r²SCAN gives Co3Zn2Ga2 in R-3m a largest sphere-integrated spin magnetisation of 1.08 μ_B.
r²SCAN predicts that Gd2Au in Pnma has a largest sphere-integrated spin magnetisation of 7.21 μ_B and an energy by which the best altermagnetic configuration is favored over the best non-altermagnetic one of -13 meV per magnetic atom.
r²SCAN gives Ce3Ag4Sn4 in Immm a largest sphere-integrated spin magnetisation of 1.07 μ_B.
r²SCAN+U predicts that CaLaMnNbO6 in Pc has a largest sphere-integrated spin magnetisation of 3.98 μ_B and an energy by which the best altermagnetic configuration is favored over the best non-altermagnetic one of -1.2 meV per magnetic atom.
r²SCAN+U gives BaCoP2O7 in P21/c a largest sphere-integrated spin magnetisation of 2.60 μ_B and an energy by which the best altermagnetic configuration is favored over the best non-altermagnetic one of -0.2 meV per magnetic atom.
r²SCAN+rVV10 predicts that MgTcBr6 in P-31m has a largest sphere-integrated spin magnetisation of 2.17 μ_B.
r²SCAN predicts that Sr3Al2VO9 in P-3m1 has a largest sphere-integrated spin magnetisation of 0.20 μ_B.
r²SCAN+rVV10 predicts that Nb3VS8 in R-3m has a largest sphere-integrated spin magnetisation of 1.55 μ_B.